First-principles data

The La$_{\mathrm{Hf}}$–Si$_{\mathrm{Hf}}$ center in ordered Hf$_{0.5}$Zr$_{0.5}$O$_2$ [No. 7] (polar orthorhombic phase, Hf and Zr in alternate (001) planes, charge 0, spin 1/2, about C1 symmetry, nucleus: Hf with 7 O at 2.07 to 2.20 Å, 2.14 Å from the atom with the most spin) was studied in HSE (remark: a lower, rearranged state exists), where its spin density integrated over the atom's Voronoi cell equals -0.009 electrons, its p-orbital spin population in the atom's PAW sphere equals -0.001 electrons and its d-projected spin magnetization within the atom's PAW sphere equals -0.008 electrons.
The Ca$_{\mathrm{Hf}}$–v$_{\mathrm{O}}$ center in monoclinic HfO$_2$ [No. 14] (charge -1, spin 1/2, on the O site with 3 Hf at a mean 2.08 Å, about C1 symmetry, nucleus: Hf with 7 O at 2.04 to 2.25 Å, 3.38 Å from the atom with the most spin) was studied in DD-PBE0 on HSE06 geometries, where its spin density integrated over the atom's Voronoi cell equals 0.006 electrons.
Within r²SCAN on HSE06 geometries, Be$_{\mathrm{C}}$ in 4H-SiC (4H polytype, charge -1, spin 1/2, on the quasi-cubic site of C, about Cs symmetry, nucleus: C with 4 Si at 1.86 to 1.90 Å, 3.19 Å from the atom with the most spin, mean of 2 alike) is found to have a spin density integrated over the atom's Voronoi cell of 0.014 electrons.